First-principles data

monoclinic GeMgN₂ (space group Cm, monoclinic) | PBEsol | electron band mass 0.21 m₀
tetragonal N₂OZr₂ (space group I4/mmm, tetragonal), (100) biaxial strain, ε = +3% | SCAN+rVV10 | calculated band-gap energy 2.28 eV
LiAgPb2S3 (space group Cm), on the lattice of NaLiPb2S3 | PBEsol | bulk modulus B 20 GPa
cubic CoMn₂Pb (space group F4̄3m, cubic), at the lattice parameters of Mn₂CoGe | LDA (remark: doubtful) | net magnetization 0.73 μ_B/atom
orthorhombic HfMo₅ (space group Cmmm, orthorhombic) | HSE06 | atomic volume 16.2 Å³/atom
rhombohedral La₄Mg₃Sn (space group R3̄m, rhombohedral) | MS-PBEl | density of states N(E) averaged over approximately E_F ± 0.2 eV 0.969 states/eV per atom
tetragonal CoY₃Zn₂ (space group P4/mmm, tetragonal), pressure: 1 GPa | PBEsol | net magnetization 0.06 μ_B/atom
tetragonal CdPb₄Se₅ (space group I4/mmm, tetragonal) | HSE06 | a-axis length 4.333 angstrom | lattice parameter c 30.24 angstrom | theoretical density 7.815 g/cm^3 | average nearest-neighbour interatomic distance 2.878 angstrom | min. Se–1NN distance 2.752 angstrom | longest Se bond length in the first coordination shell 3.300 angstrom
trigonal F₆MnZn (space group P312, trigonal) | PBEsol | transverse wave speed c_T in a polycrystalline solid 2.827 km/s | Debye characteristic temperature from elastic data 419.4 K
tetragonal PtRu₄V₅ (space group P4/mmm, tetragonal) | LAK | net magnetization 0.61 μ_B/atom
orthorhombic Co₄Ir₂MoTa (space group Amm2, orthorhombic) | PBEsol | atomic volume 12.5 Å³/atom
Ag2Ta2Se5S (space group Cm) | PET-OMAD-S (machine-learned potential) | atomic volume 20.1 Å³/atom
rhombohedral GaSb₂Se (space group R3m, rhombohedral), strained +3.6% in shear between [0001] and [112̄0] | GAM | density of states N(E) averaged over approximately E_F ± 0.2 eV 0.401 states/eV per atom | average Fermi velocity 5.431 10⁵ m/s
Se₈Sn₃Zr, sheet | PBEsol+SOC | density of states N(E) averaged over approximately E_F ± 0.2 eV 0.122 states/eV per atom
tetragonal InLa₂Pt₄Si₃ (space group P4̄m2, tetragonal) | AM05 (remark: doubtful) | density of states N(E) averaged over approximately E_F ± 0.2 eV 0.504 states/eV per atom
B1 CdS, (111) biaxial strain, ε_∥ = +3.6%, ε_⊥ = 0 | HSE06 | average nearest-neighbour interatomic distance 2.795 angstrom | min. S–1NN distance 2.795 angstrom | longest S bond length in the first coordination shell 2.795 angstrom
tetragonal CuMg₅Rh (space group P4/mmm, tetragonal), at the lattice parameters of Mg₅RhAg | PET-OMAD-S (machine-learned potential) | bulk modulus B 48 GPa
tetragonal ordered Zr₀.₈Ti₀.₂Mg (space group P4/mmm, tetragonal), (001) biaxial strain, ε_∥ = +2%, ε_⊥ = 0 | HSE12 | calculated band-gap energy 0.00 eV
Nb | AM05 | reflectance at 589 nm 55.52 % | index of refraction at 589 nm 3.253 | optical extinction coefficient at a wavelength of 589 nm 3.342 | index of refraction at 193 nm 0.722 | optical extinction coefficient at a wavelength of 193 nm 2.745; vs expt.: refractive index 3.03 (at 632.8 nm)
cubic Cu₃Nb (space group Fm3̄m, cubic) | PBEsol | bulk modulus B 183 GPa
orthorhombic Br₃C₂N (space group Cmc2₁, orthorhombic), pressure: 3 GPa | HISS | calculated band-gap energy 4.42 eV
cubic NiSe₈Zn₅ (space group F4̄3m, cubic) | MACE-MPA-0 (machine-learned potential) | VRH shear modulus G 14.39 GPa | modulus of elasticity (Hill average) 40.05 GPa | elastic modulus C11 76.75 GPa | elastic modulus C12 53.51 GPa | elastic modulus C44 16.61 GPa | polycrystalline Poisson's ratio ν (Hill average) 0.391
Sr2NiO2Br2 (space group I4/mmm), spins alternating (101) planes | HSE06+D3(BJ) | largest local spin magnetic moment μ_spin 0.037 μ_B
orthorhombic HfLuScTi₅ (space group Amm2, orthorhombic) | r²SCAN | theoretical density 6.635 g/cm^3 | average nearest-neighbour interatomic distance 2.949 angstrom | a-axis length 4.788 angstrom | lattice constant b 6.222 angstrom | lattice parameter c 10.71 angstrom | avg. NN distance at the Lu site (12 neighbors) 3.075 angstrom